crystal & space group & case & functional & remark & static ε$_r$ \\
\hline
CsNa$_2$RbSe$_2$ & No. 99 & - & r²SCAN+D3(BJ) & - & 8 \\
Bi3O4Br & P4/mmm & - & PBEsol & - & 34 \\
KRbCaZn2Se4 & Cm & - & PBEsol & - & 11 \\
Be$_2$Mg$_2$STe$_3$ & No. 115 & - & PBEsol & - & 10 \\
GeHf$_2$O$_8$Ti & No. 21 & - & PBEsol & doubtful: two programs disagree under PBEsol & 29 \\
BrCl$_2$K & No. 194 & in the unit cell of RbBrCl$_2$ & r2SCAN & - & 7 \\
SrPbF6 & Fm-3m & - & r2SCAN & - & 5 \\
Cl$_2$GaI$_3$Na$_4$ & No. 8 & - & r2SCAN & - & 12 \\
CdMgP$_3$SbSi$_2$ & No. 1 & - & PBEsol & doubtful & 14 \\
RbHS & P21/m & -1.5% biaxial strain in the (010) plane & PBEsol & - & 7 \\
O$_8$ScSi$_2$Ta & No. 119 & - & PBEsol & - & 14 \\
F$_5$InZr & No. 44 & - & r2SCAN & - & 12 \\
Ba$_2$H$_6$Zn & No. 164 & under biaxial strain of +1.2% in the (0001) plane & r2SCAN & - & 16 \\
AuLuO$_2$ & No. 194 & - & r2SCAN & - & 11 \\
Ga$_4$O$_7$Sr & No. 15 & - & r2SCAN & - & 9 \\
ClF$_2$K & No. 166 & - & PBEsol & - & 6 \\
Ag$_3$C$_6$LiNa$_2$ & No. 155 & - & r2SCAN & - & 5 \\
K$_2$PtS$_2$ & No. 36 & at 1 GPa & r2SCAN & - & 8 \\
Al$_4$AsIn$_2$P$_5$ & No. 156 & - & PBEsol & - & 12 \\
BaCa2P2 & P-3m1 & +3% uniaxial strain along [11-20], other dimensions held & PBEsol & - & 17 \\
BMgN$_2$Na & No. 119 & uniaxial [001] strain of -2.25% & r2SCAN & - & 6 \\
CdNa$_2$Se$_4$Si & No. 121 & - & PBEsol+D4 & - & 13 \\
Ir$_3$Li$_3$SiSn$_2$Ti$_3$ & No. 44 & - & PBEsol & doubtful & 31 \\
Rb2Ag2ThO4 & C2/m & on the lattice of Rb2Na2ThO4 & PBEsol & - & 13 \\